Formula	System	Functional	Remark	Result
Tl-doped Ge (Fd-3m, 3.12 at.% substitutional Tl, 1.4×10²¹ cm⁻³)	neutral dopants on a regular lattice, r2SCAN cell of the dopant-free crystal, SOC off, L valley used for the CBM	LAK on r2SCAN geometries	not checked against measurements	Fermi level penetration into the valence band (rigid bands of the pure host, same hole density) 0.486 eV; density of states at EF with the host bands unperturbed and EF shifted to give the same hole concentration 4.9e+21 per eV per cm³
heavily indium-doped Si3Ge (P-4m2) with 4.17% silicon-site substitution (1.5×10²¹ cm⁻³)	ordered alloy, periodic array of neutral dopants, site beside 2 Si and 2 Ge, at the undoped r2SCAN lattice, site symmetry mm2, no spin-orbit coupling	LAK on r2SCAN geometries	not checked against measurements; another form is close in energy, and other methods may prefer it	depth of the Fermi level below the VBM (pristine host, same hole density, compensating jellium) 0.420 eV
InP (F-43m) with Cd on 3.7% of the In sites (7.3×10²⁰ cm⁻³)	periodic array of neutral dopants, at the undoped r2SCAN+rVV10 lattice, no spin-orbit coupling	TASK on r2SCAN geometries	not checked against measurements	depth of the Fermi level below the VBM (pristine host, same hole density, compensating jellium) 0.204 eV
F-43m GaAs containing 8.1×10²⁰ cm⁻³ of Mg_Ga defects (3.7% of Ga sites)	neutral dopants in a periodic supercell, undoped r2SCAN lattice parameters, without SOC	r2SCAN	not checked against measurements	Fermi level penetration into the valence band (rigid bands of the pure host, same hole density) 0.251 eV; density of states at EF with the host bands unperturbed and EF shifted to give the same hole concentration 5.1e+21 per eV per cm³
MoSe2 (2H polytype, P63/mmc) containing 6.7×10²⁰ Ta atoms per cm³ on 4.17% of its Mo lattice sites	layered bulk, periodic dopants (q = 0), undoped r2SCAN+rVV10 cell, w/o SOC	LAK on r2SCAN+rVV10 geometries	not checked against measurements; the sampled k-points may miss some valleys	Fermi level position below the valence band maximum 0.247 eV; conduction band edge energy measured from the Fermi level 1.277 eV
Fd-3m Ge_(1−x)In_x with x = 1.85% (8.1×10²⁰ substitutional In atoms per cm³)	periodically doped with neutral impurities, r2SCAN cell parameters from before doping, excluding SOC, CB edge read at the L point	LAK on r2SCAN geometries	not checked against measurements	Fermi level penetration into the valence band (rigid bands of the pure host, same hole density) 0.358 eV; density of states at EF with the host bands unperturbed and EF shifted to give the same hole concentration 3.8e+21 per eV per cm³
Fd-3m Ge_(1−x)In_x with x = 1.56% (6.8×10²⁰ substitutional In atoms per cm³)	periodically doped with neutral impurities, r2SCAN cell parameters from before doping, excluding SOC, CB edge read at the L point	HSE06 on r2SCAN geometries	not checked against measurements	Fermi level penetration into the valence band (rigid bands of the pure host, same hole density) 0.322 eV; density of states at EF with the host bands unperturbed and EF shifted to give the same hole concentration 3.4e+21 per eV per cm³
GaAs (F-43m) with Mg on 1.56% of the Ga sites (3.4×10²⁰ cm⁻³)	periodic array of neutral dopants, at the undoped r2SCAN lattice, no spin-orbit coupling	r2SCAN	not checked against measurements	Fermi level penetration into the valence band (rigid bands of the pure host, same hole density) 0.143 eV; density of states at EF with the host bands unperturbed and EF shifted to give the same hole concentration 3.7e+21 per eV per cm³